Calculated properties

Q: What does r²SCAN+rVV10 give for Mg2IrSn [P42/mnm]?
A: The incompressibility is 88 GPa.

Task: estimate the r2SCAN result for Ca2Rh3In [P63/mmc].
Answer: incompressibility 109 GPa

Q: What does r2SCAN give for AgGa2Si2As5 [C2]?
A: The incompressibility is 73 GPa.

Q: What does r2SCAN give for YMnGa [Imma]?
A: The incompressibility is 72 GPa.

Task: estimate the r²SCAN+rVV10 result for In3GeTe4 [R-3m].
Answer: incompressibility 49 GPa

Q: What does r2SCAN give for Sr2Bi2ZnTi3O12 [C2]?
A: The incompressibility is 107 GPa.

Q: What does r2SCAN give for Y2Re3Ru [P63/mmc]?
A: The incompressibility is 202 GPa.

Task: estimate the r2SCAN result for Na4ZnP2 [R-3m].
Answer: incompressibility 27 GPa